{"formula": "orthorhombic KThCuS3", "sg": "Cmcm", "case": "neutral vacant Th site, supercell size: 36 atoms, reference: pure elements", "xc": "HSE", "remark": "doubtful: it includes the strain energy of another functional's geometry", "defect formation energy [eV]": 10.99}
{"formula": "Hf3Cu2Zn9", "sg": "C2/m", "case": "neutral O interstitial, 28-atom cell, from the pure elements", "xc": "GGA-PBEsol", "defect formation energy [eV]": -3.03}
{"formula": "Pd8AgZn2", "sg": "C2/m", "case": "neutral Ag-on-Pd antisite (site 1 of 4), 33-atom cell, from the pure elements", "xc": "PET-MAD-S 1.6 (machine-learned potential)", "defect formation energy [eV]": 0.20}
{"formula": "ZnPo", "sg": "F-43m", "case": "neutral Po vacancy, 32-atom cell, Zn-rich", "xc": "HSE", "remark": "doubtful: it includes the strain energy of another functional's geometry", "defect formation energy [eV]": 2.60}